Computed values

According to HSE, an As dangling bond (backed by two Ga and one In) with added OH near the interface of Al2O3 on In0.5Ga0.5As(110) (1.0 Å into the In0.5Ga0.5As from interface 2, the lower (110) face of In0.5Ga0.5As against Al2O3) (remark: one site in one model; one charge is only metastable; a lower structure may be missing; the passivant also bonds to other atoms; this method missed its lab check) has an ε(0/-1) − E_VBM, In0.5Ga0.5As of 1.33 eV, an ε(0/-2) − E_VBM, In0.5Ga0.5As of 1.25 eV and an ε(-1/-2) − E_VBM, In0.5Ga0.5As of 1.18 eV. According to TASK, an H interstitial near the interface of pseudomorphic In0.5Ga0.5As with InP(001) (distance 7.0 Å into InP from interface 1, bonding: 1 P at q = +1, 1 In at q = -1) (remark: one site in one model; a metastable level in HSE06; its depth differs with its charge; the same calculation in HSE06 missed its lab check) has an ε(0/-1) − E_VBM, In0.5Ga0.5As of 0.38 eV.